Calculated properties

The (001) surface of W<sub>4</sub>Mo<sub>3</sub> (C2/m, #12) (10.4 Å thick layer) was studied in GGA-PBEsol, where its surface energy per unit area equals 4.1 J/m^2. Within HSE, RbI2 (I4/mmm) is found to have a calculated bandgap energy of 2.7 eV. Within HSE, SrIn2SnO6 (R-3) is found to have an average volume per atom of 16 Å³ per atom. Within PET-OMat-S+D3(BJ) (machine-learned potential), V<sub>2</sub>Se<sub>3</sub>SN<sub>6</sub>Cl<sub>4</sub> (P1, #1) is found to have a formation energy from the elements of -0.2 eV per atom. Ta<sub>4</sub>GaAlC<sub>2</sub> (P-6m2, #187) was studied in GGA-PBEsol, where its bulk modulus equals 208 GPa. Within HSEsol, Zr<sub>5</sub>NiSb<sub>3</sub> (P6<sub>3</sub>/mcm, #193) is found to have a density of states within about 0.4 eV of the Fermi energy of 0.499 states/eV per atom. Within r²SCAN, ZrFeNi<sub>2</sub>Pd<sub>2</sub> (Imm2, #44) is found to have a crystal density of 9.118 g/cm^3, an average distance from each atom to its closest neighbor of 2.544 Å, a length of lattice vector a of 4.830 Å, a unit-cell edge length b of 5.209 Å, a lattice constant c of 6.909 Å and a mean nearest-neighbour (NN) distance of nickel for a coordination number of 6 of 2.457 Å. The neutral V<sub>Pd</sub> defect in RuRh<sub>5</sub>Pd<sub>2</sub> (I4/mmm, #139) (32-atom host supercell) was studied in r2SCAN+D3(BJ)+SOC, where its density of states within about 0.4 eV of the Fermi energy equals 1.277 states/eV per atom.